Calculated properties

At the DFT (r2SCAN) level, CuAl2Se4 (I-42m) shows a g(E_F) of 0.59 per eV per atom.
According to DFT (r2SCAN), PdPtIn (P21/m) has a g(E_F) of 0.40 per eV per atom.
At the DFT (r2SCAN) level, GaCrNb6 (Pm-3) shows a g(E_F) of 0.62 per eV per atom.
At the DFT (r2SCAN) level, Sn4InAg3Ca2 (P-4m2) shows a g(E_F) of 0.21 per eV per atom.
At the DFT (r2SCAN) level, TaCoB3 (Cmcm) shows a g(E_F) of 0.24 per eV per atom.
At the DFT (r2SCAN) level, Ir4RhY2B4 (Fmmm) shows a g(E_F) of 0.30 per eV per atom.
According to DFT (r2SCAN), SnMgBa (P4/nmm) has a g(E_F) of 0.087 per eV per atom.
At the DFT (r2SCAN) level, In2Zn9La (R-3m) shows a g(E_F) of 0.31 per eV per atom.
At the r2SCAN+rVV10 level, RbCH4 (Pnma) shows a g(E_F) of 0.15 per eV per atom.
According to DFT (r2SCAN), B2 ZnEr (Pm-3m) has a g(E_F) of 0.85 per eV per atom.
According to DFT (r2SCAN), Au4Pd2Hf (C2/m) has a g(E_F) of 0.38 per eV per atom.
At the DFT (r2SCAN) level, Ga3Hf5S (P6_3/mcm) shows a g(E_F) of 0.53 per eV per atom.
According to DFT (r2SCAN), Pt3Pu2Si5 (Ibam) has a g(E_F) of 0.49 per eV per atom.
At the DFT (r2SCAN) level, PtYSi (Pnma) shows a g(E_F) of 0.41 per eV per atom.
At the DFT (r2SCAN) level, Cu3Sc2Y (P4/mmm) shows a g(E_F) of 0.60 per eV per atom.
According to r2SCAN+rVV10, La2YMgO (P4/mmm) has a g(E_F) of 0.85 per eV per atom.
At the DFT (r2SCAN) level, Sn6Ca10F (I-42m) shows a g(E_F) of 0.67 per eV per atom.
At the DFT (r2SCAN) level, Al2IrRhMn2Ti2 (P-4m2) shows a g(E_F) of 0.26 per eV per atom.
At the DFT (r2SCAN) level, LaZr2Zn9 (R-3m) shows a g(E_F) of 0.42 per eV per atom.
At the DFT (r2SCAN) level, Ag4Mg6Y (P-6m2) shows a g(E_F) of 0.49 per eV per atom.
At the DFT (r2SCAN) level, Al5CuPt6 (Immm) shows a g(E_F) of 0.26 per eV per atom.
According to DFT (r2SCAN), Ga4PtRh5 (P4/mmm) has a g(E_F) of 0.59 per eV per atom.
At the DFT (r2SCAN) level, CrTeS (F-43m) shows a g(E_F) of 0.53 per eV per atom.
According to DFT (r2SCAN), Sc5YS6 (C2/m) has a g(E_F) of 0.49 per eV per atom.
According to DFT (r2SCAN), Ag4TeF10 (I4/m) has a g(E_F) of 0.34 per eV per atom.
According to DFT (r2SCAN), Au6GaSn2 (C2/m) has a g(E_F) of 0.29 per eV per atom.
At the r2SCAN+rVV10 level, BiCa8As5 (I-4) shows a g(E_F) of 0.62 per eV per atom.
According to r2SCAN+rVV10, Ag3CeBr2Cl6 (C2/m) has a g(E_F) of 0.58 per eV per atom.
According to DFT (r2SCAN), Bi3Pd12Ca (P4/mmm) has a g(E_F) of 0.30 per eV per atom.
According to DFT (r2SCAN), Sc3N2S (P6_3/mmc) has a g(E_F) of 0.21 per eV per atom.
At the DFT (r2SCAN) level, Pd6MnV2 (C2/m) shows a g(E_F) of 0.90 per eV per atom.
According to DFT (r2SCAN), Zn2Rh3Sc (P-3m1) has a g(E_F) of 0.41 per eV per atom.